DFT results

With one-shot HSE06 on r2SCAN+rVV10 orbitals and geometries, we obtain for a free-standing (-101) film of 8 cation layers cut from monoclinic (P21/c) HfO2 (bare) (remark: not checked against measurements; the k-mesh can miss a band edge) an electron affinity measured from the bulk E$_{C}$ to the mean of the two surface vacuum levels of 2.02 eV.
With HSE06 on r2SCAN+rVV10 geometries, we obtain for a Pca2_1 Hf$_{0.5}$Zr$_{0.5}$O$_{2}$ (101) slab in vacuum (5 cation layers) (polar axis c, Hf and Zr in alternate planes, bare) (remark: not checked against measurements; it may have no barrier to the lower form; only metastable; the k-mesh can miss a band edge) a χ (bulk CBM, P⁺ surface) of 1.28 eV and a χ (bulk CBM, P⁻ surface) of 2.36 eV.